First-principles data

SnZr₁₅Ca₁₆O₄₈ in P-1 was studied in r²SCAN0, where its formation energy equals -3.6 eV/atom.
KTe₂F₉ in P-1 was studied in r²SCAN+rVV10, where its density equals 4.21 g/cm³, its energy above competing phases equals -7 meV/atom and its cohesive energy equals 3.63 eV/atom.